Simulation summary

According to DFT-r2SCAN, vacancy-mediated migration of tin in titanium monosilicide (TiSi) in No. 62 (on Si's site, paired with a vacancy of Si, axes b < c < a) (remark: not checked against measurements; activation energies built on it missed their lab check) has a migration energy along [100] of 3.67 eV, an upper-bound activation energy for migration in three dimensions of 3.89 eV and a highest saddle-point energy for solute jumps, relative to the most stable solute–vacancy pair of 2.96 eV.
At the optB86b-vdW on r²SCAN geometries level, Rh migration by the vacancy mechanism in RuSi in Pm-3m (on Si's site, paired with a vacancy of Si) (remark: not checked against measurements; an upper bound; activation energies built on it missed their lab check) shows a 3D migration barrier of 1.95 eV and a highest saddle-point energy for solute jumps, relative to the most stable solute–vacancy pair of 1.70 eV.
According to DFT-PBEsol, diffusion of the pair of substitutional Mg and a vacancy on Si sites in bulk fluorite NiSi2 (remark: not checked against measurements) has a migration energy (E$_{m}$) of 1.25 eV.
At the DFT-PBEsol level, migration of the bromine interstitial in anatase titanium dioxide in No. 141 (path: the lowest for long-range travel, charge +1) (remark: not checked against measurements) shows a barrier height for migration of 1.08 eV, a pressure derivative of the migration barrier, dE_m/dP of 1.6 Å3, a dE_m/dε for in-plane biaxial strain, (001) plane (ε > 0 in tension) of -110 meV/%, a (∂E$_{m}$/∂ε)_min over orientations, uniaxial stress along [100], tension positive of -176 meV/% and a (∂E$_{m}$/∂ε)_max over orientations, uniaxial stress along [100], tension positive of 84 meV/%.
According to optB86b-vdW on r²SCAN geometries, vacancy-mediated migration of osmium in zirconium nitride (ZrN) in No. 225 (on N's site, paired with a vacancy of N) (remark: not checked against measurements; activation energies built on it missed their lab check) has a 3D migration barrier of 3.21 eV and a highest saddle-point energy for solute jumps, relative to the most stable solute–vacancy pair of 1.99 eV.
At the DD-PBE0 level, diffusion of the O self-interstitial in bulk corundum Al2O3 (charge 0) (remark: the same calculation in r2SCAN missed its lab check) shows a migration energy (E$_{m}$) of 1.66 eV.
According to RPBE on r²SCAN geometries, migration of the osmium interstitial in molybdenum monocarbide (MoC) in No. 187 (remark: not checked against measurements) has an activation energy for migration within the (001) plane of 1.49 eV, an upper-bound activation energy for migration in three dimensions of 3.35 eV, a solution energy at the highest saddle point, relative to bulk Os of 10.83 eV, a ΔE (true interstitial − most stable form, on a host atom's site) of 0.15 eV and a diffusion barrier between interstitial sites, excluding paths that rest on a host atom's site of 1.71 eV.
At the DFT-PBEsol level, migration of the arsenic interstitial in rhombohedral perovskite lanthanum aluminate (path: the lowest for long-range travel, charge -1) (remark: depends on the cell's size; not checked against measurements) shows a barrier height for migration of 1.14 eV.
According to DFT-r2SCAN, Ni migration by the vacancy mechanism in V2AlC in P63/mmc (on Al's site, paired with a vacancy of Al) (remark: not checked against measurements; activation energies built on it missed their lab check) has an activation energy for migration within the (001) plane of 0.88 eV and a highest saddle-point energy for solute jumps, relative to the most stable solute–vacancy pair of 0.88 eV.
At the DFT-PBEsol level, diffusion of the pair of substitutional Cu and a vacancy on Ti sites along the Σ11 (113)[1-10] symmetric tilt grain boundary in rock-salt TiN (remark: not checked against measurements) shows a migration barrier along [1$\bar{1}$0] of 1.85 eV, a migration barrier along [33$\bar{2}$] of 2.34 eV, a lowest activation energy for migration along the boundary minus that in the bulk of -1.14 eV and a migration barrier in the easiest direction minus the bulk's, plus the segregation energy of -3.31 eV.
At the DFT-r2SCAN level, migration of the tantalum interstitial in cubic yttrium oxide (path: the lowest for long-range travel, charge +2) (remark: a change of spin could lower the barrier; not checked against measurements) shows a barrier height for migration of 2.40 eV and a pressure derivative of the migration barrier, dE_m/dP of 0.6 Å3.
At the DFT-r2SCAN level, diffusion of the pair of substitutional Mo and a vacancy on Al sites in bulk Al3Sc (remark: this method missed its lab check) shows a migration energy (E$_{m}$) of 2.04 eV.